First-principles data

Within GGA-PBEsol, SnO₂ (#136) (rutile-type structure, in tension along [100], other stresses relaxed) is found to have a true tensile stress (at 1% tensile strain) of 1.11 GPa, a true tensile stress (at 2.5% tensile strain) of 2.81 GPa, a true tensile stress (at 5% tensile strain) of 5.75 GPa, a true tensile stress (at 7.5% tensile strain) of 8.76 GPa, a true tensile stress (at 10% tensile strain) of 11.7 GPa and a true tensile stress (at 12.5% tensile strain) of 14.6 GPa.

Pt (Fm-3m) (in tension along [111], other stresses relaxed) was studied in r²SCAN (remark: a lower, probably false magnetic state was set aside; sensitive to the electronic smearing; past the first instability in r2SCAN), where its true tensile stress (at 20% tensile strain) equals 22.4 GPa, its true tensile stress (at 22.5% tensile strain) equals 22.7 GPa, its true tensile stress (at 25% tensile strain) equals 22.8 GPa, its true tensile stress (at 27.5% tensile strain) equals 22.5 GPa and its true tensile stress (at 30% tensile strain) equals 22.1 GPa.

Within r²SCAN, an ordered alloy with manganese at a site fraction x = 1/16 on the copper sublattice of Cu (#225) (neutral Cu15Mn cell of symmetry Im-3m, in tension along [110], other stresses relaxed) is found to have a true tensile stress (at 8.1% tensile strain) of 4.87 GPa, a true tensile stress (at 8.8% tensile strain) of 4.69 GPa and a true tensile stress (at 10% tensile strain) of 3.95 GPa.

Within r²SCAN, CdS (#216) (in tension along [100], other stresses relaxed) is found to have a true tensile stress (at 1% tensile strain) of 0.28 GPa, a true tensile stress (at 2.5% tensile strain) of 0.72 GPa, a true tensile stress (at 5% tensile strain) of 1.58 GPa, a true tensile stress (at 7.5% tensile strain) of 2.58 GPa, a true tensile stress (at 10% tensile strain) of 3.71 GPa and a true tensile stress (at 12.5% tensile strain) of 4.97 GPa.

Within RPBE, an ordered alloy with germanium at a site fraction x = 1/8 on the indium sublattice of InP (#216) (neutral In7GeP8 cell of symmetry F-43m, in tension along [111], other stresses relaxed) is found to have a true tensile stress (at 1% tensile strain) of 0.80 GPa, a true tensile stress (at 2.5% tensile strain) of 1.90 GPa, a true tensile stress (at 5% tensile strain) of 3.75 GPa, a true tensile stress (at 7.5% tensile strain) of 5.48 GPa, a true tensile stress (at 10% tensile strain) of 6.96 GPa and a true tensile stress (at 12.5% tensile strain) of 8.04 GPa.

SrF₂ (#225) (fluorite-type structure, in tension along [100], other stresses relaxed) was studied in r²SCAN (remark: past the first instability in r2SCAN), where its true tensile stress (at 32.5% tensile strain) equals 29.8 GPa, its true tensile stress (at 35% tensile strain) equals 31.2 GPa, its true tensile stress (at 37.5% tensile strain) equals 32.3 GPa, its true tensile stress (at 40% tensile strain) equals 33.2 GPa, its true tensile stress (at 42.5% tensile strain) equals 34.0 GPa and its true tensile stress (at 45% tensile strain) equals 34.5 GPa.

Within r²SCAN, Mo₂C (#60) (ζ-Fe2N-type structure, axes a < c < b, in tension along [100], other stresses relaxed) is found to have a true tensile stress (at 13.8% tensile strain) of 23.7 GPa, a true tensile stress (at 15% tensile strain) of 23.4 GPa, a true tensile stress (at 15.3% tensile strain) of 21.5 GPa, a true tensile stress (at 15.6% tensile strain) of 20.3 GPa, a true tensile stress (at 16.2% tensile strain) of 20.4 GPa and a true tensile stress (at 17.5% tensile strain) of 20.7 GPa.

Within r²SCAN, an ordered alloy with Nb on 1 of 16 W sites in W (Im-3m) (neutral W15Nb cell of symmetry Pm-3m, in tension along [100], other stresses relaxed) is found to have a true tensile stress (at 15% tensile strain) of 32.5 GPa, a true tensile stress (at 17.5% tensile strain) of 32.6 GPa, a true tensile stress (at 18.8% tensile strain) of 32.1 GPa and a true tensile stress (at 20% tensile strain) of 31.1 GPa.

An ordered alloy with tin at a site fraction x = 1/8 on the aluminum sublattice of AlN (#186) (wurtzite structure, neutral Al7SnN8 cell of symmetry Cm, in tension along [0001], other stresses relaxed) was studied in GGA-PBEsol (remark: may be of another magnetic state; the cell distorts with no load, and only one orientation of that was followed), where its true tensile stress (at 13.1% tensile strain) equals 29.4 GPa.

Within GGA-PBEsol, Ru (Fm-3m) (under a constant hydrostatic tension of 2 GPa, in tension along [111], other stresses relaxed, stress and strain counted from the hydrostatic state) is found to have a true tensile stress (at 1% tensile strain) of 5.97 GPa and a true tensile stress (at 2.5% tensile strain) of 14.3 GPa.

Within RPBE, RuO₂ (#136) (rutile-type structure, in tension along [110], other stresses relaxed) (remark: past the first instability in r2SCAN) is found to have a true tensile stress (at 5% tensile strain) of 16.0 GPa, a true tensile stress (at 6.2% tensile strain) of 18.5 GPa, a true tensile stress (at 7.5% tensile strain) of 20.5 GPa and a true tensile stress (at 8.8% tensile strain) of 21.2 GPa.

ZrC (#225) (in tension along [100], other stresses relaxed) was studied in r²SCAN, where its true tensile stress (at 1% tensile strain) equals 4.09 GPa, its true tensile stress (at 2.5% tensile strain) equals 9.44 GPa, its true tensile stress (at 5% tensile strain) equals 16.6 GPa and its true tensile stress (at 7.5% tensile strain) equals 21.7 GPa.